Calculated properties

Crystal	Space group	Method	Remark	Result
hexagonal LaRh₃Sn₂	P6mm, no. 183	DFT (r2SCAN)	-	calculated band gap including spin-orbit coupling 0.00 eV
Th3P2N2	R-3m	r2SCAN shifted to the HSE06 gap	-	long-wavelength index of refraction 3.20; electronic part of the relative permittivity (εel) 10.3; RI at 589 nm 3.84; static electronic birefringence 0.009; Δn(589 nm) 0.066; E_onset (direct absorption, α = 1/μm) 1.81 eV
monoclinic C₁₂H₈Cl₂FeN₄	P2₁/c, no. 14	r2SCAN+rVV10	-	logarithmic volume derivative of the magnetic moment 0.03; B 12.5 GPa
triclinic (C₆H₄S₄)(C₆O₂I₄)	P1̄, no. 2	r2SCAN+rVV10	-	magnetic moment per atom 0.00 μB per atom
La2ScPd9	P4/mmm	DFT (r2SCAN)	-	unsigned quadrupole coupling constant (QCC) of Sc 0.745 MHz; highest-frequency Sc NQR line 0.160 MHz
monoclinic La₆IrP₂Se₃	C2/m, no. 12	r2SCAN+rVV10	metallic, and in good metals electrons carry most of the heat	Pugh's ductility index (B/G) 1.93; longitudinal wave velocity 4.37 km/s; shear sound velocity 2.42 km/s; vm 2.69 km/s; characteristic Debye temperature Θ 265 K; amorphous limit of the lattice thermal conductivity 0.56 W/m-K
monoclinic CaLaMnNbO₆	Pc, no. 7	r2SCAN+U	-	Nb-site Vzz -1.60 ×10²¹ V/m²; η of the EFG at Nb 0.97; unsigned quadrupole coupling constant (QCC) of Nb 12.4 MHz; highest-frequency Nb NQR line 1.89 MHz
monoclinic ZnSiP	C2/m, no. 12	DFT (r2SCAN)	-	atomic volume 19.0 Å³ per atom